DFT results

Task: estimate the derived from Boltzmann transport at a constant relaxation time (r2SCAN's bands fitted to HSE06's, with spin-orbit coupling), and from Boltzmann transport with scattering in proportion to the density of states (r2SCAN's bands fitted to HSE06's, with spin-orbit coupling) result for germanium monotelluride in P6₃mc, hexagonal.
Answer: Seebeck coefficient without doping at 300 K on which both models agree 0.0 μV/K

Q: What does derived from Boltzmann transport at a constant relaxation time (r2SCAN's bands fitted to HSE06's, with spin-orbit coupling), and from Boltzmann transport with scattering in proportion to the density of states (r2SCAN's bands fitted to HSE06's, with spin-orbit coupling) give for Hf1 Mo1 S1 Se1 Te2 in P-3m1, trigonal (temperature: 300, bands: hse06)?
A: The Seebeck coefficient without doping at 300 K on which both models agree is -148 μV/K.